Task: estimate the PET-OMat-S (machine-learned potential) result for FeNiPt2 (space group P4/mmm) (-0.5% (001) biaxial strain) (remark: without LO-TO splitting).
Answer: highest phonon wavenumber at q = 0 (without LO–TO splitting) 223 1/cm

Task: estimate the MACE-MPA-0 (machine-learned potential) result for Al3As4Ca4GaO4 (space group P1) (remark: without LO-TO splitting).
Answer: highest phonon wavenumber at q = 0 (without LO–TO splitting) 607 1/cm